DFT results

We ran r2SCAN on HSE06 geometries on the La_Zr–Ta_Hf pair in ordered Hf0.5Zr0.5O2 (Pc, #7) (polar orthorhombic phase, Hf and Zr in alternate (001) planes, charge -1, spin 1/2, about C1 symmetry, nucleus: Zr with 7 O at 2.04 to 2.26 Å, 3.45 Å from the atom with the most spin) (remark: hardly checked against measurements for such a metal; the isotropic part is numerically unsure by about 3 MHz; the isotropic part lacks core polarization; in a test radical the isotropic part was over 25% off the all-electron value) and found that its isotropic ⁹¹Zr HFCC is -5.66 MHz.
We ran r2SCAN on HSE06 geometries on N on O's site next to N on O's site in monoclinic ZrO2 (P21/c) (charge -1, spin 1/2, on the O site with 4 Zr at a mean 2.21 Å and the O site with 4 Zr at a mean 2.21 Å, about Ci symmetry, nucleus: Zr with 5 O at 2.07 to 2.30 Å and 2 N at 2.12 to 2.26 Å, 2.12 Å from the atom with the most spin, mean of 2 alike) (remark: this charge is never the stable one; the isotropic part is numerically unsure by about 3 MHz; the isotropic part lacks core polarization; in a test radical the isotropic part was over 25% off the all-electron value) and found that its isotropic ⁹¹Zr HFCC is 8.14 MHz.